PBEsol run on cubic Laves phase YbCo₂, Ni_Co, sublattice concentration 1/16 (remark: doubtful) finished: average DOS within approximately ±0.4 eV of the Fermi level = 2.801 states/eV per atom, total spin magnetic moment of the cell = 20.36 Bohr magnetons
PBEsol run on YPd₄Au₃ in Pmma, orthorhombic, Cd_Pd (site 1 of 2), sublattice concentration 1/16 finished: average DOS within approximately ±0.4 eV of the Fermi level = 0.347 states/eV per atom
PBEsol run on Y₅PdCu₄ in P4/mmm, tetragonal, neutral V_Y (site 3 of 3), periodic cell with 40 atoms finished: average DOS within approximately ±0.4 eV of the Fermi level = 0.720 states/eV per atom
BEEF-vdW run on VRuFePt in Pmmm, orthorhombic, Au_Pt, sublattice concentration 1/8 (remark: doubtful) finished: average DOS within approximately ±0.4 eV of the Fermi level = 0.913 states/eV per atom, spin polarization around the Fermi energy = -26.32 %, total spin magnetic moment of the cell = 16.41 Bohr magnetons, maximum spin magnetic moment on a single atom = 2.551 Bohr magnetons